Within PBEsol, Ta3WMo2 (space group P4/mmm) is found to have a bulk elastic modulus of 252 GPa.

KLuO2 (space group R3m) was studied in PBEsol, where its bulk elastic modulus equals 89 GPa.

Gd2YAg2Al (space group I4mm) was studied in PBEsol, where its bulk elastic modulus equals 68 GPa.

Cr2FePd2 (space group Cmcm) was studied in MACE-MPA-0 (machine-learned potential) (remark: doubtful: it relaxed to a cell whose proportions differ from the given one's by over 8%), where its bulk elastic modulus equals 126 GPa.

Within PBEsol, RbKMg2As2 (space group P4mm) is found to have a bulk elastic modulus of 27 GPa.

Within PBEsol, ScAgS2 (space group P-42_1m) is found to have a bulk elastic modulus of 80 GPa.

YMoN3 (space group Pmc2_1) was studied in PBEsol, where its bulk elastic modulus equals 152 GPa.

Within PBEsol, ScZn2SbSO5 (space group P1) is found to have a bulk elastic modulus of 149 GPa.

Within PBEsol, HfTaInAl (space group P4mm) is found to have a bulk elastic modulus of 132 GPa.

Within HSE06, CaAuMgSi2 (space group I-4m2) is found to have a bulk elastic modulus of 77 GPa.

B2 PdAl was studied in PET-OMAD-S (machine-learned potential), where its bulk elastic modulus equals 154 GPa.

Within PET-OMat-S (machine-learned potential), TaVAu10 (space group Imm2) (remark: not the ground state) is found to have a bulk elastic modulus of 146 GPa.